Formula & Symmetry & System & Theory & Remark & Electron affinity (EA) [eV] & measured \\
\hline
(010)-oriented PbCl2-type calcium difluoride surface & - & 8.9 Å thick film & HSE06@PBE & - & 0.94 & - \\
(100)-oriented ordered Ga$_{0.2}$Al$_{0.8}$Sb surface & Imm2 & 4.4 Å thick film & DFT-HSE06 & - & 3.52 & - \\
(11$\bar{2}$0)-oriented InScO$_{3}$ surface & R3c & 5.5 Å thick film & DFT-HSE06 & - & 4.17 & - \\
(110)-oriented stannic sulfide surface & I$\bar{4}$2d & 13.0 Å thick film & HSE06@PBE & - & 4.84 & SnS2 (P-3m1): electron affinity 4.2 eV \\
boron nitride & P$\bar{6}$m2 & 2D slab, 3-layer & r2SCAN+rVV10 & - & 1.02 & BN (cubic, F-43m): electron affinity -0.3 eV \\
(100)-oriented ordered Sn$_{0.5}$Si$_{0.5}$ surface & Pmma & 4.2 Å slab, dangling bonds saturated with H & DFT-PBE & - & 3.69 & - \\
hafnium(IV) sulfide & P6$_{3}$/mmc & 2D slab, 2-layer & rev-vdW-DF2 & - & 6.10 & - \\
HfO2 & Pca21 & (100) surface, 7.9 Å film & HSE03 & - & 2.73 & HfO2 (phase not stated): electron affinity 2.5 eV \\
(11$\bar{2}$0)-oriented InGaAlN$_{3}$ surface & P3m1 & 9.9 Å thick film & PBE0@PBE & - & 3.89 & - \\
(11$\bar{2}$0)-oriented PbAs$_{2}$O$_{6}$ surface & P$\bar{3}$1m & 5.0 Å thick film & DFT-HSE06 & - & 3.09 & - \\
PbSe & Cmcm & sheet, 4 layers & DFT-PBEsol & - & 3.66 & PbSe (Fm-3m): electron affinity 4.2 eV \\
Pb2SSe & R-3m & (11-20) surface, 8.6 Å film & RPBE & - & 3.29 & - \\
SnGe & F-43m & (110) surface, 11.0 Å film, hydrogen-capped & DFT-PBEsol & - & 4.16 & - \\
PbSb$_{2}$Te$_{4}$ & R$\bar{3}$m & 2D slab, 2-layer & DFT (LDA) & - & 4.68 & - \\
MoSSe & Cm & 2D slab, layer count 1 & r2SCAN+D3(BJ) & - & 4.15 & - \\
α-NaFeO2-type SrHfN2 & R-3m & (11-20) surface, 6.6 Å film & DFT (LDA) & - & 2.04 & - \\
double perovskite LiBa2ReO6 & Fm-3m & (110) surface, 11.4 Å film & DFT-PBEsol & - & 3.83 & - \\
(11$\bar{2}$0)-oriented In$_{3}$PAs$_{2}$ surface & P3m1 & 8.5 Å thick film & DFT-PBE & - & 3.97 & - \\
(010)-oriented InGa$_{2}$P$_{2}$As surface & Cm & 6.0 Å thick film & HSE06@PBE & - & 4.52 & - \\
(11$\bar{2}$0)-oriented ordered Mg$_{0.5}$Zn$_{0.5}$O surface & R3m & 4.8 Å thick film & DFT-PBE & - & 3.43 & - \\
(11$\bar{2}$0)-oriented BaNa$_{2}$S$_{2}$ surface & P$\bar{3}$m1 & 11.4 Å thick film & DFT-PBE & - & 2.04 & - \\
ordered InTe$_{0.5}$Se$_{0.5}$ & R3m & 2D slab, 3-layer & HSE06@PBE & doubtful & 4.10 & - \\
(010)-oriented ordered Sn$_{0.5}$Ge$_{0.5}$O$_{2}$ surface & P2$_{1}$/c & 7.0 Å thick film & HSE06@PBE & - & 6.20 & - \\
wurtzite InN & P63mc & (10-10) surface, 15.5 Å film & DFT-PBEsol & - & 5.07 & InN (P63mc): electron affinity 5.8 eV (approximate) \\
AlBNAs & R3m & (11-20) surface, 8.1 Å film & DFT (LDA) & - & 4.38 & - \\
stishovite (silicon(IV) oxide) & P4$_{2}$/mnm & (100)-oriented surface, 14.7 Å thick film & revPBE & - & 3.53 & SiO2 (phase not stated): electron affinity 0.9 eV \\
Ga$_{4}$N$_{3}$Cl$_{3}$ & Cm & 2D slab, layer count 1 & PBE+D3(BJ) & doubtful & 4.58 & - \\
ordered GaTe$_{0.5}$Se$_{0.5}$ & R3m & 2D slab, layer count 1 & r2SCAN+D3(BJ) & doubtful & 3.60 & - \\
brucite-type H$_{2}$FeO$_{2}$ & - & 2D slab, 3-layer & r2SCAN+rVV10 & - & 0.99 & - \\
(11$\bar{2}$0)-oriented zinc silicon nitride surface & R3m & 4.6 Å thick film & DFT-PBE & - & 4.53 & - \\
(11$\bar{2}$0)-oriented ordered In$_{0.5}$Ga$_{0.5}$As surface & P3m1 & 10.4 Å thick film & r2SCAN0 & - & 3.47 & - \\
(10$\bar{1}$0)-oriented wurtzite carborundum surface & - & 10.7 Å slab, dangling bonds saturated with H & DFT-r2SCAN & - & 1.99 & - \\